Calculated properties

At the rev-vdW-DF2 level, the reaction Co(iPr-dad)2* → Co(CH3CH(CH3)NCHCNCH(CH3)CH3)(iPr-dad)* + H* on Si-terminated CoSi2(111) precovered with 0.7 iPr-dad per nm² (1.49 nm² cell, iPr-dad: 1,4-diisopropyl-1,4-diazabutadiene) shows a r(C···H) of the scissile bond in the transition structure of 1.43 Å, a rigid-slab imaginary frequency at the first-order saddle point, given as a positive number of 906 cm-1, a net charge on the adsorbate at the saddle point (Bader partitioning) of -0.41 e and a ZPVE correction to the forward barrier height of -0.12 eV. According to rev-vdW-DF2, the reaction (CH3)3CNH2* → CH3C(CH2)(CH3)NH2* + H* on Ru(0001) precovered with 11.8 F per nm² (1.02 nm² cell) (remark: the barrier may be too high, as the path starts above the reactants' lowest state) has a r(C···H) of the scissile bond in the transition structure of 1.84 Å, a rigid-slab imaginary frequency at the first-order saddle point, given as a positive number of 144 cm-1, a net charge on the adsorbate at the saddle point (Bader partitioning) of 0.29 e and a ZPVE correction to the forward barrier height of -0.15 eV.